Ag (Fm-3m), Pt substituting for Ag, 1 in 27; PW91 (remark: doubtful: it includes the strain energy of another functional's geometry); ΔE_sub -0.21 eV
NiSe (R3m), neutral selenium monovacancy, periodic cell with 30 atoms; PBEsol; N(E) within ~0.4 eV of E_F 0.592 states/eV per atom
Cu₆TeS₂Se₃ (P3m1); MACE-MPA-0 (machine-learned potential) (remark: doubtful: the cell and its end members may not have kept one structure); ΔH_mix relative to Cu₂SSe (P3m1) and Cu₂TeSe (P3m1) 13.49 meV atom⁻¹
Ge₂Sc₂Se₂Te₃(010) surface (Cm), film 8.5 angstroms in thickness; PBEsol; surface energy per unit area 0.29 J m-2
fcc Co; PBEsol; lattice parameter along the a axis 3.465 Å; vs expt.: a = 3.55 Å (fcc (β), 293 K)
rhombohedral B₄C, gallium-on-carbon substitution (2-fold site), substitution level 1/12; r²SCAN; lattice parameter along the a axis 5.631 Å; lattice constant c 12.25 Å; average distance from the impurity site to the 2 nearest atoms 1.822 Å; relative change in mean atomic volume 1.369 %
Zn₂SSe(112̄0) surface (R3m), film 7.9 angstroms in thickness; HSE06; EA 3.39 eV
Ru₂CoCuAl₈ (P4/mmm); PBE; E_form -0.40 eV per atom
Sb₂Te₃, sheet; PBE+D3; EA 4.40 eV
β-BiI, sulfur-on-iodine substitution (site 1 of 2), substitution level 1/12; PET-OMat-S (machine-learned potential) (remark: doubtful: it includes the strain energy of another functional's geometry); ΔE_sub 0.57 eV
TlInP2S7 (C2), neutral S vacancy (site 2 of 4), 33-atom cell; r²SCAN; computed widest band gap in the vicinity of the Fermi level 1.956 eV; computed gap between the highest occupied and lowest unoccupied levels 1.956 eV
SnZnSe2 (R3m), sheet, 3 layers; PBE0@PBE; computed band gap 1.43 eV
rutile VO₂(100) surface (P4₂/mnm), film 4.6 angstroms in thickness; PET-OMat-S (machine-learned potential); surface energy per unit area 1.01 J m-2
NaCl-type LiH(110) surface, film 9.9 angstroms in thickness; PBE+D3 (remark: doubtful: it includes the strain energy of another functional's geometry); surface energy per unit area 1.00 J m-2
InGaPSb (P3m1), (11-20) surface, 6.4 Å film; PBE+D3(BJ) (remark: doubtful: it includes the strain energy of another functional's geometry); surface energy per unit area 0.50 J m-2
Nb₄AlC₃ (P6₃/mmc); PBEsol; N(E) within ~0.4 eV of E_F 0.301 states/eV per atom